First-principles data

WC gives monoclinic HfTi₃O₈ (hafnium titanium oxide) [Cm, No. 8] a directional harmonic mean hole mass ⟨1/mh*⟩⁻¹ of 3.089 mₑ.
rev-vdW-DF2 gives ScGe2SbS5 [P3m1] a directional harmonic mean hole mass ⟨1/mh*⟩⁻¹ of 1.344 mₑ.
PBE predicts that rhombohedral Ba₂BiTaS₆ (barium bismuth tantalum sulfide) [R3̄, No. 148] has a directional harmonic mean hole mass ⟨1/mh*⟩⁻¹ of 0.913 mₑ.
PBEsol gives trigonal SnSi₄C₅ [P3m1, No. 156] (+4.5% axial strain in the [112̄0] direction) a directional harmonic mean hole mass ⟨1/mh*⟩⁻¹ of 0.588 mₑ, an E_strain of 25.49 meV per atom and a uniaxial normal stress (compression negative) of 15.47 GPa.